Computed values

crystal & symmetry & case & method & result & experiment \\
\hline
Cd2HgZnS4 & P-4m2 & - & Stillinger-Weber (force field) & lowest optical phonon at the zone centre (negative if imaginary) 63.68 cm⁻¹ & - \\
MgLa$_{3}$Y$_{2}$ & P4/mmm, tetragonal & +1.5% uniaxial strain along [110], other dimensions held & PBEsol & lowest optical phonon at the zone centre (negative if imaginary) 50.22 cm⁻¹ & - \\
ordered Ga$_{0.5}$Al$_{0.5}$P$_{0.5}$As$_{0.5}$ & R3m, rhombohedral & -3% uniaxial strain along [0001], other dimensions held & GFN1-xTB (tight binding) & lowest optical phonon at the zone centre (negative if imaginary) 53.81 cm⁻¹ & - \\
C$_{2}$Br$_{4}$S$_{2}$ & P2$_{1}$/c, monoclinic & on the lattice of C2Cl4S2 & PET-MAD-S 1.6+D3(BJ) (machine-learned potential) & lowest optical phonon at the zone centre (negative if imaginary) 14.28 cm⁻¹ & - \\
MgNi2Zn3 & P6/mmm & on the lattice of MgPd2Zn3 & PBEsol & lowest optical phonon at the zone centre (negative if imaginary) 60.56 cm⁻¹ & - \\
ordered Ba$_{0.25}$Sr$_{0.75}$LiSb & C2/m, monoclinic & - & PBEsol & lowest optical phonon at the zone centre (negative if imaginary) 57.80 cm⁻¹ & - \\
PtSi$_{4}$C$_{4}$Sn & P3m1, trigonal & +1% biaxial strain in the (11-20) plane & PBEsol & lowest optical phonon at the zone centre (negative if imaginary) 51.20 cm⁻¹ & - \\
KSnO3 & P4mm & - & PBEsol & lowest optical phonon at the zone centre (negative if imaginary) 101.9 cm⁻¹ & - \\
wurtzite CdSe & P63mc & -1% biaxial strain in the (10-10) plane & HSE06 & lowest optical phonon at the zone centre (negative if imaginary) 35.43 cm⁻¹ & - \\
Fe3Al & Fm-3m & - & SevenNet-0 (machine-learned potential) & lowest optical phonon at the zone centre (negative if imaginary) 146.9 cm⁻¹ & - \\
LaCu$_{2}$Si & R$\bar{3}$m, rhombohedral & - & r²SCAN & lowest optical phonon at the zone centre (negative if imaginary) 107.5 cm⁻¹ & - \\
CsK3H4 & I4/mmm & - & r²SCAN+D3(BJ) & lowest optical phonon at the zone centre (negative if imaginary) 53.09 cm⁻¹; mean electronic relative permittivity 2.696; long-wavelength refractive index (mean over directions) 1.642; birefringence (extraordinary less ordinary index) -0.009 & - \\
Zr$_{6}$PtCu & Pm$\bar{3}$, cubic & - & PBEsol & lowest optical phonon at the zone centre (negative if imaginary) 95.42 cm⁻¹ & - \\
Cu$_{2}$MgGeTe$_{4}$ & I$\bar{4}$, tetragonal & - & r²SCAN & lowest optical phonon at the zone centre (negative if imaginary) 53.62 cm⁻¹ & - \\
CaRu$_{2}$GeP & I4mm, tetragonal & - & HSE06 & lowest optical phonon at the zone centre (negative if imaginary) 162.1 cm⁻¹ & - \\
r-BN & - & +2% uniaxial strain along [11-20] & r²SCAN+rVV10 & lowest optical phonon at the zone centre (negative if imaginary) 764.3 cm⁻¹; mean lattice thermal conductivity at 300 K 355.7 W/(m K); lattice thermal conductivity across the c axis at 300 K 527.2 W/(m K); mean lattice thermal conductivity at 300 K with a single isotope of each element 416.5 W/(m K) & unstrained BN (cubic, F-43m): thermal conductivity 6 W/(cm K), or 600 W/(m K) (300 K); unstrained BN (h-BN, P63/mmc): thermal conductivity 602 W/(m K) (in the basal plane, 298 K, trilayer, uncertainty 247) \\